{"compound": "NbVPd2", "space_group": "P4/mmm", "method": "MACE-MPA-0 (machine-learned potential)", "wavenumber of the lowest-lying optical phonon at the Brillouin zone centre (negative if imaginary) [cm-1]": 118.7}